crystal, system, method, "lattice contribution to the thermal conductivity at room temperature, maximized over direction (Boltzmann equation, r2SCAN functional) [W m⁻¹ K⁻¹]", "isotope-pure κ_ph at room temperature, averaged over directions (BTE, r2SCAN) [W m⁻¹ K⁻¹]", 4ph scattering rate Γ_4ph normalised by the total rate for heat-carrying modes at room temperature (BTE with r2SCAN force constants) [%], cutoff MFP giving half of the total lattice thermal conductivity at room temperature by the BTE with the r2SCAN meta-GGA [nm], κ_lat along the a axis at room temperature from the phonon Boltzmann equation in r2SCAN [W m⁻¹ K⁻¹], b-axis lattice thermal conductivity at room temperature from the Boltzmann transport equation with r2SCAN [W m⁻¹ K⁻¹]
melilite-type La₂Be₂GeO₇, temperature: 300, r²SCAN, 7.31, 7.03, 4.7, 88.5, 6.86, 6.86